When trimethylgallium adsorbed on a full inhibitor layer of (dimethylamino)trimethylsilane (bound by SiMe3(NMe2) + H* → SiC3H9* + C2H7N; 2.7 per nm²), less one molecule per cell, on a-Al$_2$O$_3$ slab with 7.2 surface OH per nm² (1.11 nm² surface unit cell) is calculated with transition-state theory on r2SCAN+rVV10 (remark: not checked against measurements; one patch of a glass that a learned potential made; the slab has a lower form; with estimated vibrations), the E$_a$(molecular desorption, 250 °C) in the Arrhenius rate law is 1.26 eV, the log10 of the pre-exponential for desorption of the adsorbed molecule without reaction, in s⁻¹, at 250 °C is 19.8, the decadic logarithm of the molecular desorption rate constant in s⁻¹ at 150 °C is 4.8, the decadic logarithm of the molecular desorption rate constant in s⁻¹ at 250 °C is 7.7 and the decadic logarithm of the molecular desorption rate constant in s⁻¹ at 350 °C is 9.6. When MoOF4 adsorbed on a full inhibitor layer of acetylacetone (enol) (bound by Hacac → C5H7O2* + ½ H2; 2.7 per nm²), less one molecule per cell, on W (110), bare (1.48 nm² surface unit cell) is calculated with transition-state theory on r2SCAN+rVV10 (remark: not checked against measurements; with estimated vibrations), the E$_a$(molecular desorption, 400 °C) in the Arrhenius rate law is 4.52 eV, the log10 of the pre-exponential for desorption of the adsorbed molecule without reaction, in s⁻¹, at 400 °C is 18.5, the decadic logarithm of the molecular desorption rate constant in s⁻¹ at 250 °C is -25.1, the decadic logarithm of the molecular desorption rate constant in s⁻¹ at 400 °C is -15.3 and the decadic logarithm of the molecular desorption rate constant in s⁻¹ at 550 °C is -9.2. We ran transition-state theory on HSE06-D3(BJ)//r2SCAN+rVV10 on MoO2Br2 adsorbed on a full inhibitor layer of acetic acid (bound by AcOH + OH* → C2H3O2* + H2O; 3.4 per nm²) on a-SiO$_2$ slab with 4.1 surface OH per nm² (1.45 nm² surface unit cell) (remark: not checked against measurements; one patch of a glass that a learned potential made; the slab has a lower form; with estimated vibrations) and found that its E$_a$(molecular desorption, 400 °C) in the Arrhenius rate law is 0.92 eV, its decadic logarithm of the molecular desorption rate constant in s⁻¹ at 250 °C is 9.0, its decadic logarithm of the molecular desorption rate constant in s⁻¹ at 400 °C is 11.0 and its decadic logarithm of the molecular desorption rate constant in s⁻¹ at 550 °C is 12.3. We ran transition-state theory on optB88-vdW//r2SCAN+rVV10 on Hf(NO3)4 adsorbed on a full inhibitor layer of butanethiol (bound by BuSH → C4H9S* + ½ H2; 6.1 per nm²) on Cu (111), bare (1.48 nm² surface unit cell) (remark: not checked against measurements; with estimated vibrations) and found that its E$_a$(molecular desorption, 250 °C) in the Arrhenius rate law is 0.78 eV, its decadic logarithm of the molecular desorption rate constant in s⁻¹ at 150 °C is 8.3, its decadic logarithm of the molecular desorption rate constant in s⁻¹ at 250 °C is 10.1 and its decadic logarithm of the molecular desorption rate constant in s⁻¹ at 350 °C is 11.3.